Crystal  Symmetry  Method  Result
Mn2S6Te  C2/m  r²SCAN+rVV10  Vzz(Mn) -1.32 ×10²¹ V/m²; EFG asymmetry parameter η at the Mn site 0.62; magnitude of CQ(Mn) 10.5 MHz; max. NQR freq. (Mn) 2.96 MHz; Vzz(Te) 5.05 ×10²¹ V/m²; EFG asymmetry parameter η at the Te site 0.77
GaGeLaPt2  P4/nmm  r2SCAN  number of 4p electrons per germanium atom in filled states 2.8; occupied Ge 4p band center relative to the Fermi level -3.89 eV